First-principles data

r2SCAN with semicore states gives a Zn atom (bonded to 4 O at 1.88 to 2.23 Å) in amorphous InGaZnO4 (defect-free, quenched sample 4) (remark: such values missed their lab check; a learned potential made the glass) a quadrupole coupling C_Q of ⁶⁷Zn of 24.4 MHz.
HSE06 on r2SCAN geometries predicts that a Zn atom (neighbours O at 1.90, 1.93, 1.98 and 2.00 Å; nearest metal In at 2.74 Å; 3.99 Å from the defect) at interstitial H (charge +1; as a hydroxyl; nearest metals In at 2.6 Å, In at 2.6 Å, In at 2.7 Å, Ga at 2.8 Å and Ga at 2.9 Å) in non-crystalline In–Ga–Zn oxide with [In]:[Ga]:[Zn] = 3:1:2 (remark: such values missed their lab check; a learned potential made the glass) has a quadrupole coupling C_Q of ⁶⁷Zn of -20.7 MHz and a field-gradient asymmetry η of 0.28.
r2SCAN gives a Zn atom (bonded to 5 O; to 4 O without the defect; 2.34 Å from the defect) at an O vacancy holding two H (charge +2; as one H on metal and a hydroxyl; the missing O was bonded to 1 In and 3 Zn; nearest metals Zn at 1.8 Å, In at 2.0 Å, Zn at 2.4 Å, Zn at 2.4 Å and In at 3.6 Å) in amorphous In-Ga-Zn oxide (In:Ga:Zn = 5:1:6) (remark: such values missed their lab check; a learned potential made the glass; includes a lasting rearrangement of the glass) a quadrupole coupling C_Q of ⁶⁷Zn of 15.7 MHz and a field-gradient asymmetry η of 0.02.
r2SCAN predicts that a Zn atom (bonded to 4 O; 3.48 Å from the defect) at an O vacancy holding two H (charge 0; as two H on metals; the missing O was bonded to 3 In and 1 Zn; nearest metals Zn at 1.9 Å, In at 2.1 Å, In at 2.2 Å, In at 2.7 Å and Zn at 3.2 Å) in amorphous In-Zn-O with In:Zn = 1:1 (remark: such values missed their lab check; a learned potential made the glass) has a quadrupole coupling C_Q of ⁶⁷Zn of 16.5 MHz and a field-gradient asymmetry η of 0.66.
r2SCAN with semicore states predicts that a Zn atom (bonded to 4 O at 1.88 to 2.08 Å) in amorphous Ga-Zn-O with Ga:Zn = 1:5 (pristine structure from quench run 2) (remark: such values missed their lab check; a learned potential made the glass) has a quadrupole coupling C_Q of ⁶⁷Zn of 31.5 MHz.
HSE06 on r2SCAN geometries gives a Zn atom (bonded to 3 O and 1 H; to 4 O without the defect; 1.75 Å from the defect) at an O vacancy holding two H (charge +2; as one H on metal and a hydroxyl; the missing O was bonded to 1 Ga and 2 Zn; nearest metals Ga at 1.8 Å, Zn at 1.9 Å, Zn at 2.9 Å, Ga at 3.3 Å and Zn at 3.4 Å) in non-crystalline In–Ga–Zn oxide with [In]:[Ga]:[Zn] = 1:1:4 (remark: such values missed their lab check; a learned potential made the glass) a quadrupole coupling C_Q of ⁶⁷Zn of -16.3 MHz.
r2SCAN gives a Zn atom (bonded to 4 O at 1.92 to 2.03 Å) (the higher in coupling of 2 such) in amorphous In-Zn-O with In:Zn = 1:3 (pristine structure from quench run 3) (remark: such values missed their lab check; a learned potential made the glass) a quadrupole coupling C_Q of ⁶⁷Zn of 22.1 MHz and a field-gradient asymmetry η of 0.69.
LAK on r2SCAN geometries gives a Zn atom (bonded to 4 O; 3.95 Å from the defect) at interstitial H (charge +1; as a hydroxyl; nearest metals Zn at 2.3 Å, In at 2.6 Å, In at 2.8 Å, Ga at 2.8 Å and Zn at 3.3 Å) in amorphous In-Ga-Zn oxide (In:Ga:Zn = 1:1:2) (remark: such values missed their lab check; a learned potential made the glass) a quadrupole coupling C_Q of ⁶⁷Zn of 21.1 MHz.
r2SCAN predicts that a Zn atom (neighbours O at 1.90, 1.91 and 2.17 Å; H at 1.70 Å; nearest metal In at 3.11 Å; 1.7 Å from the defect) at an O vacancy holding two H (charge +2; as one H on metal and a hydroxyl; the missing O was bonded to 1 In, 2 Ga and 1 Zn; nearest metals Zn at 1.8 Å, In at 2.0 Å, Ga at 2.4 Å, Ga at 2.8 Å and Ga at 3.2 Å) in non-crystalline In–Ga–Zn oxide with [In]:[Ga]:[Zn] = 1:2:1 (remark: such values missed their lab check; a learned potential made the glass; includes a lasting rearrangement of the glass) has a quadrupole coupling C_Q of ⁶⁷Zn of -26.8 MHz and a field-gradient asymmetry η of 0.73.
HSE06 on r2SCAN geometries predicts that a Zn atom (bonded to 4 O at 1.93 to 2.00 Å) (the higher in coupling of 2 such) in non-crystalline In–Ga–Zn oxide with [In]:[Ga]:[Zn] = 4:2:3 (pristine structure from quench run 3) (remark: such values missed their lab check; a learned potential made the glass) has a quadrupole coupling C_Q of ⁶⁷Zn of 13.3 MHz.
LAK on r2SCAN geometries gives a Zn atom (bonded to 4 O at 1.97 to 2.05 Å) in non-crystalline In–Ga–Zn oxide with [In]:[Ga]:[Zn] = 2:1:3 (pristine structure from quench run 2) (remark: such values missed their lab check; a learned potential made the glass; the sign means little, as η is near 1) a quadrupole coupling C_Q of ⁶⁷Zn of -11.4 MHz.
r2SCAN predicts that a Zn atom (bonded to 5 O; to 6 O without the defect; 3.60 Å from the defect) at an O vacancy (charge +2; the missing O was bonded to 4 In; nearest metals In at 2.2 Å, In at 2.4 Å, In at 2.4 Å, In at 2.4 Å and Zn at 3.6 Å) in non-crystalline In–Ga–Zn oxide with [In]:[Ga]:[Zn] = 5:1:3 (remark: such values missed their lab check; a learned potential made the glass) has a quadrupole coupling C_Q of ⁶⁷Zn of 7.5 MHz and a field-gradient asymmetry η of 0.35.